We ran r2SCAN+rVV10 on H2 adsorbed on amorphous Si3N4 at coverages of 4.3 NH2/nm² and 4.3 NH/nm² after conversion of one N-H* site to N-MoCl4* by MoCl5 with release of HCl (1.16 nm² cell) (remark: one patch of a glass that a learned potential made; the precursor's own reaction is doubtful; the slab has a lower form) and found that its adsorption-induced change in cell dipole moment, positive with the positive end outward is 0.00 e Å, its ΔZPE for adsorption is 0.03 eV and its harmonic entropy change of adsorption, ΔS_ads(250 °C, 1 bar) is -68 J/(mol K).

We ran PBEsol ΔSCF on r2SCAN+rVV10 geometries on an F atom (bonded to W) of intact adsorbed WF6 on bare RuAl(110) (coverage 1.00 per nm²) (remark: its lab check passed, but had no case like this; partly dissociated, with a bond stretched by over 18%; at best metastable, as a reacted form is lower) and found that its F 1s core-level binding energy (CLBE, Fermi-level reference, aligned to one measured peak) is 683.72 eV.

When a Ti atom (bonded to 1 C at 2.03 Å and 5 N at 2.06 to 2.25 Å; bonded to the added C; in the electrode's outer plane) at C on O's site (2.2 Å into the monoclinic HfO2(010) from the electrode's outer plane) in a stack of m-HfO2(010) with TiN(001) top and bottom electrodes is calculated with r2SCAN meta-GGA (remark: one small model of the interface; the stack has a lower, rebuilt form; includes a wider rearrangement of the stack), the Ti Bader charge (ground state) is 1.90 e.

When a W atom (in F5W; bonded to 5 F, and to Ru of the surface) of the adsorbed product of the step WF6 → WF5* + F* on adsorbate-free Ru(0001) (coverage 0.99 per nm²) is calculated with PBEsol ΔSCF on r2SCAN+rVV10 geometries (remark: its lab check passed, but had no case like this; its calibration, in a metal, may not carry over; the product may have lower forms; less sure for a transition metal in a compound), the W 4f7/2 core-level binding energy (CLBE, Fermi-level reference, aligned to one measured peak) is 33.51 eV.

When the reaction SiH3CH3(g) → SiH2CH3* + H* (dissociative adsorption) at the two atoms of one dimer (bare Si and bare Si) on clean Si0.5Ge0.5(001)-2×1 (2.46 nm² cell) is calculated with r2SCAN+rVV10 (remark: this method missed its lab check on barriers; one random arrangement of the alloy), the activation energy with respect to the adsorbed reactant is 0.25 eV, the ΔE_TS with reactants at infinite separation as reference is -0.26 eV, the reverse reaction barrier is 2.01 eV and the overall kinetic barrier (largest cumulative energy climb between any state and a later one) is 0.25 eV.

When the reaction Ru(EtCp)2 → C14H17Ru* + H* (by C-H scission, on the surface's metal atoms; Ru(EtCp)2 = bis(ethylcyclopentadienyl)ruthenium) at a full inhibitor layer of trimethoxy(propyl)silane (bound by Si(nPr)(OMe)3 → SiC5H13O2* + CH3O*; 1.7 per nm²) on TiN (100), bare (1.78 nm² cell, gas at 10 Pa) is calculated with transition-state theory on optB88-vdW//r2SCAN+rVV10 (remark: not checked against measurements; assumes that the H is carried off; from a constrained structure, not a true saddle; its electronic state is in doubt; other bonds change too; with estimated vibrations), the log10 of net reaction events per site per second at 150 °C, disregarding competing reactions is -17.2, the log10 of net reaction events per site per second at 250 °C, disregarding competing reactions is -14.1 and the log10 of net reaction events per site per second at 350 °C, disregarding competing reactions is -12.0.

When TiO2:Mg,W (rutile, 1 Mg_Ti + 1 W_Ti in 8 f.u.) (lowest arrangement found, stress-free, space group P1, the ideal rutile cell's axes a ≤ b) is calculated with r2SCAN+rVV10 (remark: this method missed its lab check; the cell is polar, so this may be a frozen ferroelectric's response; undoped rutile TiO2 comes out much too soft), the a-axis soft-mode frequency is 93 1/cm, the soft TO mode frequency for E ∥ b is 58 1/cm, the frequency of the c-polarised soft phonon is 119 1/cm, the ratio of the soft-mode dielectric strength to the ionic permittivity along a is 0.11, the ratio of the soft-mode dielectric strength to the ionic permittivity along b is 0.11 and the ratio of the soft-mode dielectric strength to the ionic permittivity along c is 0.26.

We ran ωB97M-V//ωB97X-D3(BJ) on the gas-phase dissociation SiH2(SiMe3) → SiH(SiMe3) + H (remark: not checked against measurements) and found that its BDE at 0 K is 3.02 eV.